1. underdense amorphous InGaZnO4 of density 5.53 g/cm³, Ga atom (bonded to 5 O; 2.78 Å from the defect) at interstitial H (charge -1; as a hydroxyl; nearest metals Ga at 2.2 Å, Zn at 2.4 Å, In at 2.7 Å, Ga at 2.8 Å and Zn at 2.9 Å): r²SCAN (remark: such values missed their lab check; a learned potential made the glass; metals trap two of the electrons, and in HSE06 such forms are almost never as stable as charge +1; includes a lasting rearrangement of the glass) C_Q(⁷¹Ga) -6.6 MHz, η_Q 0.82
2. amorphous oxide with a metal composition of In:Ga:Zn = 1:1:2, Ga atom (bonded to 4 O; 3.59 Å from the defect) at an O vacancy holding one H (charge -1; as H on metal; the missing O was bonded to 3 In and 1 Zn; nearest metals Zn at 1.9 Å, In at 2.2 Å, In at 2.6 Å, In at 3.1 Å and Zn at 3.7 Å): r²SCAN (remark: such values missed their lab check; a learned potential made the glass; metals trap two of the electrons, and in HSE06 such forms are almost never as stable as charge +1; includes a lasting rearrangement of the glass) C_Q(⁷¹Ga) -13.0 MHz, η_Q 0.61
3. a-Ga2O3, Ga atom (bonded to 5 O at 1.87 to 1.96 Å) (the lower in coupling of 2 such), pristine, quenched model 3: LAK on r2SCAN geometries (remark: such values missed their lab check; a learned potential made the glass) C_Q(⁷¹Ga) -11.6 MHz
4. amorphous In-Ga-Zn oxide (In:Ga:Zn = 2:3:1), Ga atom (with a share of the trapped electrons; neighbours O at 1.84, 1.87 and 2.29 Å; nearest metal Ga at 2.48 Å; 1.45 Å from the defect) at an O vacancy (charge 0; the missing O was bonded to 1 In and 2 Ga; nearest metals Ga at 1.4 Å, Ga at 1.7 Å, In at 2.3 Å, Ga at 3.5 Å and Zn at 3.6 Å): r²SCAN (remark: such values missed their lab check; a learned potential made the glass) C_Q(⁷¹Ga) 40.1 MHz, η_Q 0.41